First-principles data

SrCaMg₅Ag in Pm by r2SCAN => formation enthalpy -0.08 eV/atom
CaMgSn₂P₄O₁₆ in C2/m by r2SCAN+rVV10 => formation enthalpy -2.58 eV/atom
Mg₄Ag₃ in I4/mmm by HSE06 (remark: doubtful: it includes the strain energy of another functional's geometry) => formation enthalpy -0.20 eV/atom
CuAu₃Ag₂In₄Sn₂ in Fmm2 by HSE06 => formation enthalpy -0.10 eV/atom
Mg2In7 in P-31m by r2SCAN => formation enthalpy -0.05 eV/atom
CaBSi in P6̄m2 by PET-OMat-S (machine-learned potential) => formation enthalpy -0.36 eV/atom
Hf₅ZrVSb₂ in Amm2 by LDA (remark: doubtful: it includes the strain energy of another functional's geometry) => formation enthalpy -0.37 eV/atom
Rb₂CdCl₂Br₂ in I4/mmm by PET-OMAD-S (machine-learned potential) => formation enthalpy -1.57 eV/atom
Ag₂Au₆Sn in Imm2 by SCAN (remark: doubtful: it includes the strain energy of another functional's geometry) => formation enthalpy -0.03 eV/atom
NpSeO₅ in P2₁/m by r2SCAN+D3(BJ) => formation enthalpy -2.04 eV/atom
CaCo2N2 in I4/mcm by r2SCAN => formation enthalpy -0.31 eV/atom
Mg8Ru3RhIr2Au2 in Pm by PBEsol => formation enthalpy -0.15 eV/atom
RuPt₇Al₈ in Pm3̄m by HSE06 (remark: doubtful: it includes the strain energy of another functional's geometry) => formation enthalpy -1.09 eV/atom
Ta₅WSn₂ in P4̄m2 by r2SCAN => formation enthalpy -0.04 eV/atom
stannite CuZn₂InS₄ in I4̄2m by LDA (remark: doubtful: it includes the strain energy of another functional's geometry) => formation enthalpy -0.73 eV/atom
Pd₂CuAgBr₁₂ in C2/m by rev-vdW-DF2 => formation enthalpy -0.46 eV/atom
SrNiGe₂ in R3̄m by r2SCAN => formation enthalpy -0.54 eV/atom
W2V2S2Te5Se in Cm by rev-vdW-DF2 => formation enthalpy -0.40 eV/atom
Cu₄MoWSe₈ in I4̄m2 by rev-vdW-DF2 => formation enthalpy -0.29 eV/atom
γ-ZrH in P4₂/mmc by WC (remark: doubtful: it includes the strain energy of another functional's geometry) => formation enthalpy -0.49 eV/atom
HfNb3Mo2N6 in P3m1 by PET-OMAD-S (machine-learned potential) => formation enthalpy -1.09 eV/atom
MnSnPb in Ima2 by PBEsol => formation enthalpy 0.14 eV/atom
ZrNi3Zn2 in P-3m1 by AM05 (remark: doubtful: it includes the strain energy of another functional's geometry) => formation enthalpy -0.36 eV/atom
MAX-phase V₂GaC by LDA (remark: doubtful: it includes the strain energy of another functional's geometry) => formation enthalpy -0.59 eV/atom
FrCdI₃ in C2/m by r2SCAN+D3(BJ)-ATM => formation enthalpy -1.35 eV/atom
V₁₂Ge₃As in Fm3̄ by LDA (remark: doubtful: it includes the strain energy of another functional's geometry) => formation enthalpy -0.41 eV/atom
Cs₂UBr₆ in Fm3̄m by MACE-MPA-0 (machine-learned potential) => formation enthalpy -1.79 eV/atom
Cr₃MoFe₂ in Amm2 by PBEsol => formation enthalpy 0.08 eV/atom
LiCu₂TaSe₂S₂ in P2 by r2SCAN => formation enthalpy -0.88 eV/atom
Rb₄Mg₄BiAs₃ in I4mm by HSE06 => formation enthalpy -0.70 eV/atom
SrGaAlS4 in P4/nbm by PBEsol+D3(BJ) (remark: doubtful: it includes the strain energy of another functional's geometry) => formation enthalpy -1.42 eV/atom
Ga₄NPAs₂ in I4̄2m by r2SCAN => formation enthalpy -0.38 eV/atom